First-principles data

Task: estimate the DFT-PBEsol result for bcc W asymmetric Σ27 35.4° (1 -4 1)/(-11 -4 5) grain boundary with interstitial O (number 1 of 88 candidate sites, most stable first, ranked by a machine-learned force field, solute areal density 0.78 nm⁻²) (remark: not checked against measurements).
Answer: segregation energy from its most stable site in bulk W (negative if bound) -3.07 eV